Computed values

According to DD-RSH-CAM + a hydrogenic model with r²SCAN's band mass, substitutional fluorine on the oxygen site in corundum-type Ga$_{2}$O$_{3}$ (remark: the host's gap may be too wide; this method missed its lab check) has a (+/0) donor level above the valence band of 5.89 eV and a (+/0) donor level below the conduction band of 0.02 eV.
According to ωB97M-V//ωB97X-D3(BJ), gaseous MoH3⁻ (anion of: molybdenum trihydride) has a 2S+1 (ground state) of 5.
At the HSE06-D3(BJ)//r²SCAN+rVV10 level, the etch step (*O)2SiF2 + CH2F2(g) → (*O)SiF3 + *OCH2F (CH2F2 breaking the Si-O back bond; once the site has reacted with 1 HF) on hydroxylated α-cristobalite SiO$_{2}$(101) (4.9 OH/nm², single silanols) (A$_{cell}$ = 1.63 nm²) (remark: r2SCAN+rVV10 missed its lab check on barriers) shows a ΔE‡ relative to the adsorbed reactants of 2.55 eV, a barrier height relative to the separated reactants of 2.25 eV, a reverse activation energy of 2.24 eV and an effective barrier (largest energy rise from an earlier to a later state along the pathway) of 2.55 eV.
At the LAK on r²SCAN geometries level, an In atom (bonded to 6 O; 3.61 Å from the defect) at an O vacancy holding two H (charge 0; as two H on metals; the missing O was bonded to 4 In; nearest metals In at 2.3 Å, In at 2.6 Å, In at 2.6 Å, In at 2.8 Å and Zn at 3.0 Å) in a-In-Zn-O (cation ratio In:Zn = 1:2) (remark: such values missed their lab check, which had only other elements; a learned potential made the glass) shows a ¹¹⁵In quadrupole coupling C_Q (eQV_zz/h) of -222 MHz.
According to r²SCAN+rVV10//rev-vdW-DF2, the reaction Mo(CH2CHCH2)Cp(CO)* → MoCp(CO)* + CH2CHCH2* on Mo(111) (remark: the same calculation in rev-vdW-DF2 missed its lab check; further bonds break past the saddle) has an intrinsic activation energy of the surface step, from the adsorbed reactant of 0.49 eV.
According to RPBE on r²SCAN+rVV10 geometries, one bismuth atom on a free-standing graphene sheet with a four-atom vacancy (a carbon atom and its three bonded neighbours removed) (remark: the same calculation in r2SCAN+rVV10 missed its lab check) has an adsorption energy at the most stable site, relative to the isolated atom (positive = bound) of 0.70 eV, an energy at the penetration transition state, referenced to the free atom of 2.25 eV, an energy at the most stable site relative to an adatom on the pristine sheet of -0.81 eV and an E$_{TS}$ for penetration vs. adatom on the pristine sheet of 2.13 eV.
According to DFT-LDA, polar o-Hf$_{0.5}$Zr$_{0.5}$O$_{2}$ with 6.25% of the cations replaced by La and 1.56% of the O sites left vacant as compensation ((111) film, ε$_{xx}$ = ε$_{yy}$ = +3%, single SQS cell (Hf$_{15}$Zr$_{15}$La$_{2}$O$_{63}$)) (remark: not checked against measurements) has a direction-averaged clamped-strain static permittivity of 31.9, a film k value (static, out-of-plane, fixed strain) of 30.6, a mean electronic dielectric constant of 5.27, an ε$_{11}$^S (static, a = long axis) of 23.6, an ε$_{22}$(0), electronic plus ionic, at fixed strain of 30.9 and a static dielectric constant along the polar c axis at fixed strain of 41.2.
At the one-shot HSE06 on r²SCAN+rVV10 orbitals and geometries level, an unsupported 2-cation-layer Hf$_{0.5}$Zr$_{0.5}$O$_{2}$ (010) slab cleaved from the centrosymmetric orthorhombic Pbcn phase (clean slab, Hf and Zr on alternating planes, indexed to a 4.9 × 5.7 × 5.2 Å bulk cell) (remark: not checked against measurements) shows a total energy of the corresponding bulk phase relative to the bulk m-phase (P21/c) of 82.2 meV per cation.
According to PBE0-D3(BJ)//ωB97X-D3(BJ), the gas-phase dissociative ionization e⁻ + GeCl(NH2)3 → GeCl(NH2)2⁺ + NH2 + 2 e⁻ (remark: not checked against measurements) has a thermochemical onset at 0 K of 10.43 eV.
According to r²SCAN, wurtzite AlN with Be on 12.5% of the cation sites and compensating vacancies on 4.17% of the N sites (stress-free, one quasi-random Al42Be6N46 cell) (remark: the same calculation in r2SCAN+rVV10 missed its lab check) has an electromechanical coupling coefficient k_t² of 6.4 %.
At the ωB97M-V//ωB97X-D3(BJ) level, gaseous Mo(NtBu)⁻ (anion of: (tert-butylimido)molybdenum) shows a 2S+1 (ground state) of 4.
At the r²SCAN+rVV10 level, the etch step (*Si)2SiCl2 + HF(g) → (*Si)SiCl2F + *SiH (HF breaking the Si-Si back bond; once the site has reacted with 1 Cl2) on chlorine-passivated Si(100)-2×1 surface with one chlorine atom on each dimer atom (A$_{cell}$ = 1.18 nm²) (remark: includes the strain of a crowded layer; its k-points omit Γ, so the gap may be too wide) shows a theoretical initial thin-slab band gap including surface states of 1.62 eV, a theoretical electronic band gap of the thin slab in the transition structure, with surface states included of 1.29 eV and a theoretical band gap of the thin slab with adsorbed products, including surface states of 1.66 eV.
According to non-spin-polarized r²SCAN+rVV10//rev-vdW-DF2 in VASP, the reaction SiH3Cl* → SiH2Cl* + H* on tetragonal WSi2(112) (remark: the same calculation in rev-vdW-DF2 missed its lab check; these minima needn't be the lowest) has a forward barrier height from the neighbouring reactant-side minimum to the transition state of 0.256 eV and a reverse barrier height measured from the first local minimum past the saddle point of 0.821 eV.
According to B3LYP-D4/C-PCM, the second intermediate in the aqueous cleavage of the Si-Si bond of SiH2(OH)-Si(OH)3 (a cluster model of silicon) by F⁻ (3 further explicit waters, etchant at 1 mol/L, associative path; at this point: with the bond broken and a new group on the center) has a length of the Si–Si bond to the leaving group of 4.255 angstrom, a Si–F bond distance (new bond) of 1.638 angstrom and an entering group–reaction centre–leaving group bond angle of 100 deg.
According to r²SCAN-D4//ωB97X-D3(BJ), LaI$_{2}$⁻ formation by electron attachment to gas-phase LaI$_{3}$ with loss of a neutral iodine atom (remark: not checked against measurements) has a thermochemical onset at 0 K of 2.42 eV.
According to r²SCAN, m-phase HfO$_{2}$ (P21/c) containing aluminum at 12.5% and niobium at 12.5% of all cations (zero stress, one Hf$_{24}$Al$_{4}$Nb$_{4}$O$_{64}$ special quasirandom structure (SQS)) (remark: not checked against measurements) has a mean electronic dielectric constant of 4.65.
At the r²SCAN on HSE06 geometries level, substitutional oxygen on the carbon site next to a vacant silicon site in 3C-SiC (3C polytype, charge -1, spin 1/2, about Cs symmetry, nucleus: Si with 4 C at 1.88 to 1.89 Å, 4.63 Å from the atom with the most spin, mean of 2 alike) (remark: the isotropic part lacks core polarization) shows an isotropic hyperfine constant a(²⁹Si) of -5.87 MHz and an anisotropic ²⁹Si hyperfine constant b (A∥ = a + 2b) of -1.14 MHz.
At the r²SCAN level, an O atom (bonded to 1 In and 2 Ga; 2.86 Å from the defect) at interstitial H (charge +1; as a hydroxyl; nearest metals Ga at 2.3 Å, Ga at 2.5 Å, Ga at 2.5 Å, In at 2.6 Å and Zn at 3.0 Å) in amorphous In-Ga-Zn oxide (In:Ga:Zn = 2:2:1) (remark: not checked against measurements; a learned potential made the glass; without the cell's charged background, about 0.2 eV higher per unit of positive charge; with the core hole its sign may differ) shows an O 1s binding energy shift in the initial-state approximation, relative to the O mean in the pristine film of 0.11 eV and an initial-state chemical shift of the O 1s XPS binding energy from the same atom's defect-free value of 0.14 eV.
According to HSE06 on r²SCAN geometries, an O atom (bonded to 1 Ga and 2 Zn at 1.81 to 1.93 Å) in InGaZnO$_{4}$ in a low-density amorphous state at 4.75 g/cm³ (melt-quench model no. 8, without defects) (remark: such values missed their lab check; a learned potential made the glass) has a ¹⁷O QCC (C_Q) of 5.38 MHz.
According to GGA-PBEsol, an N vacancy in a stack of monoclinic ZrO2(010) between TiN(001) electrodes with 5.5 more O per nm² (within the electrode, d = 4.3 Å from interface 1, site with 6 Ti bonds, 9.2×10¹³ cm^-2) (remark: one site in one model; not checked against measurements) has a defect formation energy for electrons exchanged with the electrode Fermi level, with respect to N$_{2}$ molecules of 2.98 eV.
At the r²SCAN+rVV10//rev-vdW-DF2 level, breakdown of CHNH already adsorbed on Ni/Si-terminated NiSi(111) into CH* and NH* (remark: not checked against measurements) shows an energy of reaction with all species adsorbed separately of -0.51 eV.
At the transition-state theory on r²SCAN+rVV10 level, one NH3 molecule in phosphosilicate glass with one P to eight Si (modelled as Si32P4O74) (at one cell's bottleneck, in a ring of 11 Si, 1 P and 12 O atoms, centred 1.79 Å from the nearest atom of the undisturbed glass, closest contact N to Si 1.94 Å) (remark: not checked against measurements; the glass is a bond-switching model; may hold only below about 10^3 Pa; uncertain by an order of magnitude or more; a real film may be far more permeable) shows a log10 P at 25 °C for that cell (dilute-gas permeability P in mol/(m·s·Pa)) of -19.7.
At the ωB97M-V/SMD//B3LYP-D4 with 12 explicit outer waters plus a DLPNO-CCSD(T) correction found without them level, the electrode reaction [SnCl$_{3}$(OH)$_{2}$(H$_{2}$O)]⁻ + 2 H⁺ + 2 e⁻ = [SnCl$_{3}$]⁻ + 3 H$_{2}$O in water (remark: the method's mean absolute error on like measurements is 0.09 V) shows an E°_red (vs. SHE) of 0.22 V.
According to RPBE//rev-vdW-DF2, the reaction TaF* + H* → Ta* + HF* on Si-terminated TaSi2(10-12) (remark: only an estimate, as no saddle converged; the top lies below the separated reactants or products) has an activation energy E$_{a}$ (reference: reactants adsorbed separately) of 2.45 eV.
At the LAK on r²SCAN geometries level, a Zn atom (bonded to 4 O; 3.63 Å from the defect) at interstitial H (charge -1; as a hydroxyl; nearest metals Zn at 2.3 Å, Zn at 2.4 Å, In at 2.5 Å, Ga at 2.6 Å and Ga at 2.8 Å) in amorphous In-Ga-Zn-O (In:Ga:Zn = 1:1:2) (remark: such values missed their lab check; a learned potential made the glass; it may ionize in a larger cell; metals trap two of the electrons, and in HSE06 such forms are almost never as stable as charge +1; the sign means little, as η is near 1) shows a ⁶⁷Zn quadrupole coupling constant (C_Q) of -35.2 MHz.
At the LAK on r²SCAN geometries level, a Zn atom (bonded to 4 O; to 5 O without the defect; 3.30 Å from the defect) at an O vacancy (charge +2; the missing O was bonded to 3 In and 1 Ga; nearest metals In at 2.0 Å, In at 2.4 Å, In at 2.7 Å, Ga at 2.9 Å and In at 3.2 Å) in amorphous In-Ga-Zn-O (In:Ga:Zn = 4:2:3) (remark: such values missed their lab check; a learned potential made the glass) shows a ⁶⁷Zn quadrupole coupling constant (C_Q) of 21.6 MHz.
At the PBEsol ΔSCF on r²SCAN geometries level, a Si atom (bonded to 3 O at 1.62 to 1.69 Å and 1 N at 1.74 Å; 2.3 Å into the amorphous SiO2 from the electrode's outer plane) in a stack of amorphous SiO$_{2}$ sandwiched between TiN(001) electrodes with 1.7 additional O atoms/nm² (remark: atoms' shifts narrowly missed their lab check; one small model of the interface; the shift's zero is unsure by a few tenths of an eV; the frozen core made Si's shifts 12% too large in test molecules) shows a Si 2p CLS vs. mean BE in a-SiO$_{2}$ at 3–5.5 Å from the metal of -0.70 eV, an initial-state term of ΔE$_{B}$(Si 2p) relative to the mean E$_{B}$ at 3–5.5 Å from the metal in the a-SiO$_{2}$ of 0.02 eV and a Si 2p final-state shift vs. the mean BE in a-SiO$_{2}$ at 3–5.5 Å from the metal of -0.72 eV.
At the r²SCAN level, a Si dangling bond (backed by two Ge and one Si) with added Br near the interface of HfO2/SiO2 on Si0.75Ge0.25(001) strained to Si (0.6 Å into the Si0.75Ge0.25 from interface 4, the lower (001) face of Si0.75Ge0.25 against SiO2) (remark: one site in one model; the site was built around H, so may be tight; a lower structure may be missing; not checked against measurements) shows a passivation energy ΔE$_{pass}$ w.r.t. molecular Br$_{2}$ at E$_{F}$ − E$_{VBM}$ = E$_{g}$/2 in Si$_{0.75}$Ge$_{0.25}$ (< 0 if exothermic) of -1.27 eV and a passivation reaction energy (negative if exothermic) from HBr, releasing 1/2 H2 (Fermi level at mid-gap of Si0.75Ge0.25) of -0.74 eV.
According to GGA-PBEsol, non-polar orthorhombic (Pbcn) HfO2 with uncompensated vacancies on 1.56% of the O sites (in-plane lattice fixed to that of the (001)-oriented polar phase under -2% biaxial strain, own lowest-energy orientation, Hf$_{32}$O$_{63}$ supercell) (remark: not checked against measurements) has a theoretical energy gap (counting any defect levels) of 1.8 eV.
According to ωB97M-V//ωB97X-D3(BJ), the reactant complex of the gas-phase reaction Hf(N(CH3)2)4 + SiH(NH2)3 → HfH(N(CH3)2)3 + Si(NH2)3(N(CH3)2) (singlet; second reactant: a molecular model of a hydride on nitride; surface modeled: silicon nitride) (remark: not checked against measurements) has an enthalpy minus the summed enthalpies of the isolated reactants, all at 298 K of -97.2 kJ/mol.
At the TASK on r²SCAN geometries level, F-doped β-Ga$_{2}$O$_{3}$ (C2/m, 1.67% of O sites substituted, 9.5×10²⁰ cm⁻³) (charge-neutral periodic doping, site bonded to 3 gallium atoms (1 tetrahedral), cell fixed to the undoped r2SCAN lattice, dopant site symmetry m, no spin-orbit interaction) (remark: the same calculation in HSE06 missed its lab check; another form is close in energy, and other methods may prefer it) shows an optical mass for E ∥ a in the rigid-band model of the undoped crystal at matched electron density of 0.456 mₑ, a b-axis optical mass m*$_{opt}$ (undoped host, rigid bands, same electron concentration) of 0.433 mₑ and an optical mass m*$_{opt}$ normal to the ab plane (undoped host, rigid bands, same electron concentration) of 0.427 mₑ.
According to GGA-PBEsol, Li and Sc co-doped wurtzite ZnO (4.17% and 4.17% of cation sites, respectively) (zero stress, one Zn$_{44}$Li$_{2}$Sc$_{2}$O$_{48}$ special quasirandom structure (SQS)) (remark: not checked against measurements) has an electromechanical coupling coefficient k_t² of 8.3 %.